Calculated properties

B3LYP-D4/C-PCM predicts that the aqueous cleavage of the Si-O bond of Si(OSiH3)2(OH)-OH (a cluster model of SiO2) by water (helped by H3PO4) (3 further explicit waters, etchant at 1 mol/L, associative path) (remark: this method missed its lab check) has a Gibbs free energy rise ΔG (25 °C, between the two barrier-defining points of ωB97M-V) of 80.3 kJ mol⁻¹. GGA-PBEsol predicts that interstitial Mg in C (Fd-3m) (charge -2) (remark: from a small supercell, whose images affect the defect strongly) has a nearest-neighbor Mg–C distance of 1.81 Å, a Mg–C stretching force constant for the nearest C atom of 24.3 eV/Å², a Mg–C distance to the 2nd nearest C atom of 1.83 Å, a radial Mg–C force constant kr (2nd closest neighbouring C atom) of 23.6 eV/Å², a separation between magnesium and its 3rd closest neighbouring carbon atom of 1.86 Å and a Mg–C stretching force constant for the 3rd nearest C atom of 20.7 eV/Å². r²SCAN+rVV10 predicts that the removal of one surface atom as SiO(g) on initially bare 4H-SiC(11-20), after adsorbing 14.9 O per nm² (1.07 nm² cell) (remark: not checked against measurements; a lower structure may exist; a rebuilt layer, which a real surface needn't reach; an upper bound) has a ΔE_removal at the most favorable site found, with any ligands drawn from the surface of 7.01 eV. GGA-PBEsol gives Al substituting for W at the (103)[010] symmetric tilt grain boundary in C11b WSi2 (one solute atom per 1.00 nm²) (remark: not checked against measurements) a minimum segregation energy over all sites, relative to a substitutional site in bulk WSi2 (negative if bound) of -0.88 eV. CCSD(T)//ωB97X-D3(BJ) predicts that electron-impact ion-pair formation from gas-phase TiCl3(OAc) yielding TiCl3⁻ and rearranged OAc⁺ (remark: not checked against measurements; some of this molecule's thresholds have a large triples correction) has a thermochemical threshold at 0 K of 10.02 eV. r²SCAN predicts that an O atom (neighbours Ga at 1.82 Å (which has 4 O), Ga at 1.82 Å (4 O), Zn at 2.15 Å (5 O); 2.85 Å from the defect) at interstitial H (charge -1; as H on metal; nearest metals In at 1.8 Å, In at 2.1 Å, Ga at 2.7 Å, Ga at 2.8 Å and In at 3.2 Å) in non-crystalline In–Ga–Zn oxide with [In]:[Ga]:[Zn] = 2:3:1 (remark: not checked against measurements; a learned potential made the glass; the structure isn't a minimum in HSE06; usually not the lowest form at this charge; includes a lasting rearrangement of the glass; without the cell's charged background, about 0.2 eV higher per unit of positive charge; with the core hole its sign may differ) has an initial-state O 1s core-level shift (CLS) from the mean O binding energy in the defect-free film of -0.02 eV and an initial-state O 1s core-level shift (CLS) from the same atom's binding energy in the pristine structure of -0.23 eV. PBEsol on r²SCAN geometries gives vacancy-assisted Ge migration in vanadium(III) nitride (P-6m2, #187) (on N's site, paired with a vacancy of N) (remark: not checked against measurements; a structure wasn't relaxed in its final electronic state; activation energies built on it missed their lab check) a migration energy in the (001) plane of 3.62 eV, an upper bound on the migration barrier for three-dimensional diffusion of 4.79 eV and a highest transition-state energy among the impurity hops, referenced to the ground-state impurity–vacancy complex of 2.35 eV. r²SCAN molecular dynamics predicts that one impact of a neutral 50 eV Ar atom on clean TiN(100) (incident along the normal, on a line that passes 0.63 Å from N at the top and 1.49 Å from Ti 0.2 Å below the top, slab at 0 K, depths below the host's highest atom, negative above it) (remark: one trajectory, not a mean) has a potential energy gain after 245.9 fs of 14.92 eV and a potential energy gain after 370.6 fs of 10.90 eV. HISS + one-dimensional multiphonon theory with HSE06 coupling gives Tc on the Cd site (Tc_Cd) in sphalerite-type cadmium(II) telluride (net spin 4 μB at charge +1 and 5 μB at charge 0) (remark: the spin is unsure; from an extrapolated curve; such values missed their lab check badly, and real capture can be far faster) a hole capture cross section by direct multiphonon emission at 300 K for the defect in charge state 0 of 9.7e-15 cm². r²SCAN predicts that Ge on In's site at the P core of the 30° Shockley partial in InP (F-43m) (Burgers vector 1/6⟨112⟩, line along ⟨110⟩, glide plane (111), core structure: glide set, with its core atoms paired along the line, one defect per 16.7 Å of line) has a distance between Ge and its closest neighboring atom at the core, charge +1 of 2.33 Å, a Löwdin Q(Ge), core site, charge state +1 of 0.35 e, a distance of the lowest-energy site from the dislocation core centre, charge state +1 of 6.5 Å and a percentage excess in Voronoi volume, in the pristine core, at its preferred site in charge state +1 of -2.6 %. r²SCAN+rVV10 predicts that the reaction N-SiH3* + N2H4 → N-SiH2(NHNH2)* + H2 (co-reactant's ligand exchange; following N-H* + SiH3(NiPr2) → N-SiH3* + HNiPr2; the grafted Si is bonded to one NH of the surface) on β-Si3N4(0001) with 6.0 NH2 and 6.0 NH per nm² (1.50 nm² cell) (remark: this method missed its lab check on barriers; a higher saddle may lie on the way; the saddle covers only a later part of the step) has an energy barrier relative to the adsorbed reactants of 1.27 eV and a ΔE‡ relative to separated reactants of 0.84 eV. rev-vdW-DF2 gives an ordered monolayer of the carboxylic acid C13H26O2 (R-COOH → RCOO* + H*, R = dodecyl, H* on a surface anion) on pristine RuO2(110) (3.4 molecules per nm², 2 per cell) (remark: this kind of calculation missed its lab check; r2SCAN+rVV10's magnetism here may be an artefact; such tilts were far too large; without spin, though the layer may be magnetic) an average inclination of the tails to the substrate normal of 53.5 deg. TASK on r²SCAN geometries gives germanium (space group Fd-3m) substitutionally doped with magnesium to 3.4×10²⁰ atoms/cm³ (0.781 atomic percent) (periodic array of neutral dopants, at the undoped r2SCAN lattice, no spin-orbit coupling, conduction band edge taken at L) (remark: the same calculation in HSE06 missed its lab check; the band is ill-defined at some k-points) a doping-induced increase in optical bandgap of 0.481 eV. r²SCAN predicts that the C–vacancy complex (C_As–V_B) in cubic boron monoarsenide (in its lowest form at each charge) (remark: not checked against measurements) has a P_min (q = 0), lowest principal value of the elastic dipole tensor Pij (P > 0 for expansion) of -14.7 eV, a middle principal value of the elastic dipole tensor Pij at q = 0 (positive = expands the crystal) of -14.7 eV and a highest principal component of the elastic dipole tensor, P_max (charge state 0, positive for expansion of the host) of -3.3 eV. HISS predicts that V_As near the HfO2/GaAs(110) interface (3.1 Å into the GaAs from interface 1, the upper (110) face of GaAs against HfO2, at a site bonded to 4 Ga) (remark: one site in one model; a metastable level in HSE06; the defect moves or rebonds away from this site; not converged with the cell's size; the same calculation in HSE06 missed its lab check) has a (-2/-3) charge transition level above the VBM of GaAs of 0.96 eV. HSE06-D3(BJ)//r²SCAN+rVV10 with a ωB97M-V cluster correction predicts that the reaction CH3* + H* → CH4(g) (recombinative desorption) at the two atoms of one dimer (Ge-CH3 and Sn-H) on Ge(001)-(2×1) with all other surface sites capped by Cl (2.56 nm² cell) (remark: not checked against measurements; the surface rearranged as it relaxed) has an overall reaction energy, products separated of 0.83 eV, a ΔE_rxn (adsorbed products, before desorption) of 0.52 eV and an E_des of the gaseous product of 0.31 eV. LC-ωPBE-D3(BJ)/SMD//B3LYP-D4 with no outer waters gives the aqueous conversion of [TaOF2(OH)2(H2O)]⁻ (distorted octahedral, singlet) to [TaOF2(OH)2]⁻ (square pyramidal, singlet) (balanced by liquid water) (remark: not checked against measurements) a standard Gibbs energy change (ΔG°, 25 °C) of 4.4 kJ mol⁻¹. HSE06-D3(BJ)//r²SCAN+rVV10 with a ωB97M-V cluster correction gives the etch step (*Si)2SiI2 + I(g) → (*Si)SiI3 + *Si• (I• breaking the Si-Si back bond; once the site has reacted with 1 HI) on Si(111):H with one H per top Si (1.15 nm² cell) (remark: not checked against measurements; without the halogen atom's spin-orbit coupling) an adsorption energy before reaction (negative if bound) of -0.50 eV. GGA-PBEsol gives Si-site W at the coincidence heterointerface of CoSi2(111) (Si termination) with TaN(0001) (WC prototype, N termination) (one solute atom per 0.86 nm², matched at 7:12 surface cells, rotated by 10.9°, TaN strained by -2.2% and -2.2%) (remark: the same calculation in r2SCAN missed its lab check; an idealized interface, with no sites tried inside the TaN; a lower structure may exist; the clean interface may be only metastable; the conductor would break within itself first; the fracture surfaces are metastable) a change in Griffith work of interfacial separation per solute atom (Rice-Wang, negative if embrittling), solute on the CoSi2 fracture surface of 0.68 eV. LAK on r²SCAN geometries predicts that an O atom (bonded to 4 In at 2.10 to 2.27 Å) in amorphous In-Ga oxide (In:Ga = 2:1) (defect-free, quenched sample 7) (remark: such values missed their lab check; a learned potential made the glass) has a C_Q(¹⁷O) of 1.75 MHz. GGA-PBEsol gives Zr on Ta's site next to a vacancy of Ta in θ-TaN (P-6m2) (in the lowest form on its migration path) (remark: not checked against measurements) an on-site magnetic moment of the solute of 0.0 μB and a ΔM_tot (defective minus pristine cell) of 0.0 μB. optB88-vdW//rev-vdW-DF2 predicts that the elementary step CH3CH2OH* → CH3CHOH* + H* on N(CH3)2-covered Mo(110) with 4.5 preadsorbed N(CH3)2 per nm² (1.12 nm² cell) (remark: the same calculation in rev-vdW-DF2 missed its lab check on clean surfaces' barriers; the layer rearranges into a higher form than its reference, and a lower one may exist; it binds differently on the clean surface) has a ΔETS relative to the clean surface (gas-phase reference for both) of 0.64 eV. HSE06 ΔSCF on r²SCAN+rVV10 geometries gives an F atom (bonded to Xe, and to Hf of the surface) of intact adsorbed XeF2 on hydroxylated monoclinic HfO2(001) surface (7.6 bridging OH/nm²) (coverage 0.95 per nm²) (remark: not checked against measurements; at best metastable, as a reacted form is lower; less sure, as electrons probably drifted into a level that the hole pulls down) a F 1s BE shift (reference: F attached to Xe in XeF2 vapor) of -0.59 eV. r²SCAN predicts that zirconium trialuminide (I4/mmm, #139) (D023 structure, in shear on (001) along [010], other stresses relaxed) has a shear modulus G at small strain of 93 GPa.